Computed values

HISS run on oxygen vacancy (V_O) close to the interface between amorphous SiO2 and amorphous InGaZnO4, 1.6 Å from interface 1 on the amorphous SiO2 side (remark: one site in one model; shallow levels aren't counted) finished: stable charge across the gap of amorphous InGaZnO4 = 2 e
HSE06 run on an O vacancy with added Cl near the interface of amorphous Al2O3 on amorphous InGaZnO4, 5.1 Å into the amorphous Al2O3 from interface 1 (remark: one site in one model; shallow levels aren't counted) finished: stable charge across the gap of amorphous InGaZnO4 = 1 e